DFT results

Crystal & Space group & Case & Method & Remark & Result & experiment \\
\hline
Cd2SiAs4 & Pnma & - & DFT-r2SCAN & - & volume 24.2 Å³/atom & - \\
Na₃CaTbMo₄O₁₆(001) slab & P1̄, No. 2 & - & DFT-r2SCAN & - & surface energy σ 0.45 J/m² & - \\
CaAl(HAsO₄)(AsO₄)·2H₂O(100) slab & P2₁, No. 4 & - & r2SCAN+rVV10 & perhaps lowered by a distortion & surface energy σ 0.80 J/m² & - \\
Li₅TaO₅ & C2/m, No. 12 & substitutional Mo impurity at the Ta site & the study of a defect (r2SCAN, along one configuration coordinate) & - & full width at half-maximum (FWHM) of the defect-related PL band at 300 K 0.74 eV; Huang–Rhys parameter S of the defect center 11.6 & - \\
n = 3 Ruddlesden–Popper Sr₄Ti₃O₁₀ & - & substitutional Ga impurity at the Ti site & the study of a defect (r2SCAN, against HSE06's band edges, with one trapped carrier's self-interaction removed) & - & defect formation energy E_f (E_F at midgap, most favorable chemical potentials) -0.03 eV & - \\
Sr3Ga3Ge2SbO14 & P321 & - & DFT-HSE06 & - & net magnetization 0.00 μB/atom & - \\
Zn₇In₈SnP₈S₈ & P1, No. 1 & - & DFT-HSE06 & - & volume 23.6 Å³/atom & - \\
Cu₂Ga₂TeS₃ & C2, No. 5 & - & DFT-HSE06 & - & computed direct band gap 1.77 eV & - \\
Pd2Au & I4/mmm & - & DFT-r2SCAN & - & incompressibility 175 GPa & - \\
Mn₈Ni₉Al₁₈Bi & C2/m, No. 12 & - & DFT-r2SCAN & the magnetic order is undecided & maximum local moment m_max 3.37 Bohr magnetons; μ_0M_s 0.60 T; absolute value of the spin polarization at E_F 13 %; energy advantage of parallel spin alignment over the best alternative arrangement 1 meV per magnetic atom & - \\
CaNiGe & Pnma, No. 62 & - & DFT-HSE06 & - & computed VBM–CBM gap 0.00 eV & - \\
ZrMn₄Ni₁₅ & P4/mmm, No. 123 & - & DFT-r2SCAN & - & volume 11.5 Å³/atom & - \\
Cu₂MgGeTe₄ & I4̄2m, No. 121 & - & the study of doping limits (r2SCAN+rVV10, against HSE06's band edges) & - & n-type Fermi-level limit below E_C 0.48 eV; p-type Fermi level limit above E_v -0.07 eV; higher of the two doping limits, each measured into the gap from its band edge 0.48 eV & - \\
Ta₈B₁₁ & Imm2, No. 44 & - & DFT-r2SCAN & - & shear modulus G 229 GPa; elastic modulus (E) 549 GPa & - \\
Li8Mg48Sc7GaO64 & I4/mmm & - & DFT-r2SCAN & - & density 3.66 g/cm^3; decomposition energy ΔE_d (compound minus competing phases) 25 meV atom⁻¹; cohesive energy 5.39 eV atom⁻¹ & - \\
sigma-phase Ta₂Ir & - & - & DFT-r2SCAN & - & shear modulus G 131 GPa; elastic modulus (E) 340 GPa & - \\
Bi2Mg4O9 & P-3c1 & interstitial Ni & DFT-r2SCAN & may include the filling of a band & binding energy of a single interstitial Ni atom -0.10 eV & - \\
Pb₁₅CoS₄₈ & Cm, No. 8 & - & r2SCAN+rVV10 & - & incompressibility 18 GPa & - \\
MgCoGa₂(010) slab & Cmcm, No. 63 & - & DFT-r2SCAN & on (010), N next to Ga and Mg, H to Co & E_ads(dissociated NH₃, adjacent fragments, r2SCAN) -0.98 eV & - \\
anti-Ruddlesden–Popper Ca4As2O & I4/mmm & - & derived from HSE06, and from the study of doping limits (r2SCAN+rVV10, against HSE06's band edges) & - & separation of the n-type and p-type Fermi-level pinning energies 2.79 eV & - \\
Ba₃PdAs₂(301) slab & Pnma, No. 62 & - & r2SCAN+rVV10 & - & surface energy σ 0.66 J/m² & - \\
orthorhombic germanium selenide & - & - & vdW-DF-cx & - & formation energy -0.24 eV atom⁻¹ & formation enthalpy = -50.3 kJ/mol (298.15 K) \\
rutile iridium oxide & - & - & DFT-r2SCAN & - & density 11.70 g/cm^3; decomposition energy ΔE_d (compound minus competing phases) -246 meV atom⁻¹; cohesive energy 5.22 eV atom⁻¹; density of states at the Fermi energy 0.47 per eV per atom & density = 11.66 g/cm³ (tetragonal), cohesive energy = 4.6736 eV per atom (tetragonal, 0 K) \\
CdSbP & C2 & - & DFT-HSE06 & - & computed VBM–CBM gap 0.75 eV & - \\